DFT results

Zn2Au2MgSr in P-3m1; DFT-LDA (remark: doubtful: it includes the strain energy of another functional's geometry); formation energy: -0.52 eV per atom
ordered CGe0.5Si3.5 in Imm2; PET-OMat-S (machine-learned potential); formation energy: 0.27 eV per atom
ZnGe4O9 in C2; GGA-PBEsol; formation energy: -1.56 eV per atom
ZnAgCuSiTe4 in I-4; GGA-PBEsol; formation energy: -0.12 eV per atom
Ge2PtSe3S3 in Cm; r²SCAN-L (remark: doubtful: it includes the strain energy of another functional's geometry); formation energy: -0.31 eV per atom
Bi5SbWO12 in P1; GGA-PBEsol; formation energy: -1.50 eV per atom
Cu6ScY in P4/mmm; MACE-MPA-0 (machine-learned potential); formation energy: -0.12 eV per atom
Al3CoIr2 in P4/mmm; MS0; formation energy: -0.94 eV per atom
NiCuIn in F-43m; HSE; formation energy: 0.11 eV per atom
MgScRh in I4mm; PET-OMat-S (machine-learned potential); formation energy: -0.59 eV per atom
Al4AuAgCa6 in I4/mmm; PET-OMat-S (machine-learned potential); formation energy: -0.31 eV per atom
Cd2ZnFe9 in Cmmm; GGA-PBEsol (remark: doubtful); formation energy: 0.21 eV per atom
ordered Ba0.75Ca0.25Se in Cmmm; r²SCAN; formation energy: -2.33 eV per atom
Cu2SbPS8 in C2; DFT-LDA (remark: doubtful: it includes the strain energy of another functional's geometry); formation energy: -0.10 eV per atom
TaZr3C4 in Cmmm; r²SCAN; formation energy: -1.02 eV per atom
SnCa3Te4 in Pm-3m; SG4; formation energy: -1.25 eV per atom